According to GAM, a silicon atom occupying a gallium lattice site (Si_Ga) (site 2 of 2) in monoclinic CdGa₄O₇ [C2/c] (1 out of 8) (remark: doubtful: it includes the strain energy of another functional's geometry) has a substitution energy of -1.30 eV.

According to DFT-HSE06, tetragonal Br₂Cl₄PtTl₂ (101) [I4/mmm] (17.1 Å thin film) has a mean distance to the nearest neighbour of 2.592 Å, a distance between the film's outermost nuclei of 14.83 Å and a shortest distance between two atoms of 2.315 Å.

According to DFT-r2SCAN, the (110) surface of ScZrPtPd [F-43m] (4.6 Å film) has a density of states within about 0.2 eV of the Fermi level of 0.809 states/eV per atom.

At the BLYP level, cubic CoMgRuV [F-43m] shows a density of states within about 0.4 eV of the Fermi level of 0.577 states/eV per atom.

According to DFT-r2SCAN, a neutral strontium vacancy (V_Sr) in orthorhombic Sb₂Se₄Sr [Fdd2] (simulation box of 28 atoms) has a mean outward shift of the defect site's first shell of neighbours of 0.014 Å and a largest shift of a host atom of 0.671 Å.

At the SevenNet-l3i5 (machine-learned potential) level, rhombohedral Co₅Rh₂ (11-20) [R-3m] (3.8 Å thin film) shows a surface energy of 2.31 J/m2.

At the HSE12s level, orthorhombic C₄NbTaTi₂ [Pmm2] shows a density of states within about 0.4 eV of the Fermi level of 0.237 states/eV per atom.

At the DFT-HSE06 level, FeBi2F8 [C2/m] shows an energy of formation of -2.48 eV/atom.

At the DFT-PBEsol level, a neutral iridium-on-tantalum antisite (Ir_Ta) in orthorhombic Ir₅Ta [Cmmm] (36-atom supercell, Ta-rich conditions) shows a defect formation energy of 3.46 eV.

At the DFT-r2SCAN level, hexagonal BiK₂Rb (11-20) [P-6m2] (6.2 Å thin film) shows an ionization energy of 2.01 eV.

At the DFT-PBEsol level, tetragonal BiGaGe₂ [I-42d] shows a lowest optical phonon at the zone centre (negative if imaginary) of 42.34 cm⁻¹.

At the DFT-PBEsol level, a neutral Ga vacancy (site 2 of 4) in Sc2TiGa9 [P4/mmm] (24-atom cell, from the pure elements) shows a defect formation energy of 0.82 eV.